Crystal  Space group  Case  Theory  Remark  Result  measured
Hg2B2O5  P-1  -  HSE06@PBE  -  computed bandgap energy 4.1 eV  -
PbTi3O8  Cmmm  -  MACE-MPA-0 (machine-learned potential)  -  lowest optical phonon frequency at Γ (imaginary shown as negative) -122.0 cm⁻¹  -
ordered BeSn0.5Si0.5N2  I-4  -  SevenNet-0+D3(BJ) (machine-learned potential)  -  average volume per atom 10 A^3/atom  -
ordered In0.75Ga0.25N  Pm  +3% [010] uniaxial strain, lateral dimensions fixed  r2SCAN  -  ΔE vs. the undeformed cell 9.317 meV atom⁻¹; uniaxial stress σ (positive in tension) 6.730 GPa  -
Ge2SiN4  I-42d  ε_biax = -2.4% in the (001) plane  PET-OMat-S (machine-learned potential)  -  ΔE vs. the undeformed cell 11.53 meV atom⁻¹; mean in-plane stress (negative in compression) -6.802 GPa  -
bixbyite In2O3  Ia-3  -  LDA  -  computed direct gap Eg,dir 0.989 eV  band gap = 2.8 eV (cubic, direct)
Pb3SnTi2O9  Cmmm  at p = 3 GPa  r2SCAN  doubtful  average electron effective mass 1.29 mₑ  -
ZrRu3Si2Ge2  Pm  -  PBE  -  average volume per atom 16 A^3/atom  -
K4AgAuSbP  Cm  -  HSE06@PBE  -  computed direct gap Eg,dir 1.750 eV  -
SnSi2Ge3  C222  +2% biaxial strain in the (001) plane  PBE  -  computed bandgap energy 0.2 eV  -
InAlNSb  Cm  ε_biax = +1% in the (010) plane  PBEsol  -  maximum distance from Al to its first-shell neighbors 1.908 Å; lattice strain perpendicular to the (010) planes -0.675 %  -
zinc-blende BP  F-43m  +0.8% biaxial strain in the (001) plane  WC  -  ΔE vs. the undeformed cell 1.819 meV atom⁻¹; mean in-plane stress (negative in compression) 3.034 GPa  -